Calculated properties

We ran PET-MAD-S 1.6+D3(BJ) (machine-learned potential) on CdAt2 (R-3m) (under 2 GPa) and found that its V/N is 35 Å^3/atom.
We ran PBEsol+D3(BJ) on MgCdSTe (P3m1) and found that its computed lowest direct bandgap is 0.613 eV.
When Ca2SrF6 (P-31m) is calculated with DFT-LDA, the V/N is 16 Å^3/atom.
When MoHfS3Te (P3m1) (under 3 GPa) is calculated with r2SCAN+D3(BJ), the lowest optical phonon frequency at Γ (imaginary shown as negative) is 30.34 1/cm.